Computed values

r²SCAN predicts that the (10-10) surface of rhombohedral BaBiO3 [R-3] (7.1 Å film) has an ionization energy of 5.21 eV. PBEsol gives the Ge2HfTiO6(11-20) surface [No. 160] (thickness t = 8.4 Å) an ionization energy of 4.33 eV. HSE06 predicts that the Ge5Si4C(11-20) surface [No. 160] (thickness t = 3.8 Å) has an ionization energy of 4.88 eV. PBEsol gives the InBNP(010) surface [No. 8] (thickness t = 7.5 Å) an ionization energy of 4.76 eV. WC predicts that the ZrZn2F8(001) surface [No. 12] (thickness t = 8.5 Å) has an ionization energy of 8.20 eV. r²SCAN predicts that the Ca4GeS5(100) surface [No. 79] (thickness t = 17.7 Å) has an ionization energy of 4.44 eV. HISS gives the (11-20) surface of Li2YO6I [R-3] (10.3 Å film) an ionization energy of 8.24 eV. r²SCAN predicts that a Sb_Bi center (site 1 of 2) in a sheet of SnGeBi4Te8 (Sb doping level: 25%) has an ionization energy of 5.07 eV.